* Nb2Mn3Sn (R-3m, No. 166): r2SCAN electronic density of states near the Fermi level (within about 0.2 eV) 0.727 states/eV per atom, near-EF spin polarization -5.01 %, largest atomic spin magnetic moment 2.631 Bohr magnetons
* TiAu4 (I4/m, No. 87), -1.5% strain applied along the [100] axis: PBEsol electronic density of states near the Fermi level (within about 0.2 eV) 0.698 states/eV per atom, total energy per atom referenced to zero strain 1.250 meV per atom, σ (uniaxial, tension positive) -1.376 GPa
* Sc2PtPd (P4/mmm, No. 123): HSE12s electronic density of states near the Fermi level (within about 0.2 eV) 0.461 states/eV per atom, average band velocity magnitude at EF 8.256 10⁵ m/s, polycrystalline shear modulus in the Voigt-Reuss-Hill approximation 38.49 GPa, Young's modulus (Voigt–Reuss–Hill average) 105.1 GPa, c11 184.4 GPa, c12 100.9 GPa
* CuBiOTe (P4/nmm, No. 129), -0.75% strain applied along the [100] axis: r2SCAN+SOC electronic density of states near the Fermi level (within about 0.2 eV) 0.101 states/eV per atom
* HfPd2 (Fddd, No. 70): PBEsol electronic density of states near the Fermi level (within about 0.2 eV) 0.293 states/eV per atom, Drude plasma energy ħω_p averaged over directions 2.983 eV, orientation-averaged ρλ product 31.62 10⁻¹⁶ Ω m²
* Ti5CuAl4 (P4/mmm, No. 123): PBEsol electronic density of states near the Fermi level (within about 0.2 eV) 0.848 states/eV per atom, polycrystalline shear modulus in the Voigt-Reuss-Hill approximation 68.91 GPa, Young's modulus (Voigt–Reuss–Hill average) 174.4 GPa, c11 198.3 GPa, c12 72.30 GPa, c13 99.62 GPa
* FeIn2Si (P63/mmc, No. 194): LDA electronic density of states near the Fermi level (within about 0.2 eV) 0.573 states/eV per atom, near-EF spin polarization 40.54 %, largest atomic spin magnetic moment 0.932 Bohr magnetons
* Ti3VCN3 (P4mm, No. 99): PBEsol electronic density of states near the Fermi level (within about 0.2 eV) 0.476 states/eV per atom, polycrystalline shear modulus in the Voigt-Reuss-Hill approximation 203.6 GPa, Young's modulus (Voigt–Reuss–Hill average) 498.2 GPa, c11 555.9 GPa, c12 222.8 GPa, c13 124.6 GPa
* La2IrGaSb (P4/mmm), on the lattice of La2CoGaSb: r2SCAN+rVV10 electronic density of states near the Fermi level (within about 0.2 eV) 0.393 states/eV per atom
* BaCaIrAgN (Imma, No. 74), (001) in-plane biaxial strain of +1%, no out-of-plane cell relaxation: BEEF-vdW electronic density of states near the Fermi level (within about 0.2 eV) 0.448 states/eV per atom, total energy per atom referenced to zero strain 2.859 meV per atom, half-trace of the in-plane stress tensor (compression negative) 1.981 GPa
* La4O (Pm-3m, No. 221): r2SCAN electronic density of states near the Fermi level (within about 0.2 eV) 1.079 states/eV per atom
* ZrTiAg2Cu2In2 (P-4m2): LDA electronic density of states near the Fermi level (within about 0.2 eV) 0.448 states/eV per atom
* AuGeTe4 (C2/m, No. 12): PBEsol electronic density of states near the Fermi level (within about 0.2 eV) 0.533 states/eV per atom, polycrystalline shear modulus in the Voigt-Reuss-Hill approximation 21.30 GPa, Young's modulus (Voigt–Reuss–Hill average) 57.89 GPa, VRH Poisson's ratio 0.359, polycrystalline longitudinal sound velocity 3.412 km s⁻¹, shear sound speed (polycrystalline) 1.599 km s⁻¹
* ordered W1.5Mo0.5Rh (Fmm2, No. 42): WC electronic density of states near the Fermi level (within about 0.2 eV) 0.989 states/eV per atom
* MnFe2Co3 (P4/mmm, No. 123), (110)-plane biaxial strain: +2.4%: LDA electronic density of states near the Fermi level (within about 0.2 eV) 0.344 states/eV per atom, near-EF spin polarization 8.83 %, largest atomic spin magnetic moment 3.420 Bohr magnetons
* Fe2NiGa inverse Heusler alloy: HSE06 electronic density of states near the Fermi level (within about 0.2 eV) 0.545 states/eV per atom, near-EF spin polarization -53.06 %, largest atomic spin magnetic moment 3.143 Bohr magnetons
* YScCu2 (P4/mmm, No. 123): PBEsol electronic density of states near the Fermi level (within about 0.2 eV) 0.658 states/eV per atom, average band velocity magnitude at EF 4.384 10⁵ m/s, polycrystalline shear modulus in the Voigt-Reuss-Hill approximation 36.25 GPa, Young's modulus (Voigt–Reuss–Hill average) 95.39 GPa, c11 119.7 GPa, c12 69.16 GPa
* B27 TiSi, (001) in-plane biaxial strain of +1%, no out-of-plane cell relaxation: PBEsol electronic density of states near the Fermi level (within about 0.2 eV) 0.304 states/eV per atom, total energy per atom referenced to zero strain 3.318 meV per atom, half-trace of the in-plane stress tensor (compression negative) 3.590 GPa
* WSi (P4/nmm), +2% uniaxial strain along [100], other dimensions held: LDA electronic density of states near the Fermi level (within about 0.2 eV) 0.261 states/eV per atom, average band velocity magnitude at EF 4.592 10⁵ m/s, total energy per atom referenced to zero strain 6.809 meV per atom, σ (uniaxial, tension positive) 7.758 GPa
* PtSbTe (Pmn21, No. 31): HSEsol electronic density of states near the Fermi level (within about 0.2 eV) 0.427 states/eV per atom
* PdSn2 (Fm-3m): WC electronic density of states near the Fermi level (within about 0.2 eV) 0.400 states/eV per atom, average band velocity magnitude at EF 9.503 10⁵ m/s
* MoNbRuCu (P2/m, No. 10), fixed TaNbRuCu cell: r2SCAN+rVV10 electronic density of states near the Fermi level (within about 0.2 eV) 0.764 states/eV per atom, average band velocity magnitude at EF 4.277 10⁵ m/s
* Ta3V2W (Cmmm), on the lattice of Ta3Nb2W: r2SCAN electronic density of states near the Fermi level (within about 0.2 eV) 1.376 states/eV per atom
* BaRuAs (P4/nmm, No. 129): PBEsol electronic density of states near the Fermi level (within about 0.2 eV) 0.736 states/eV per atom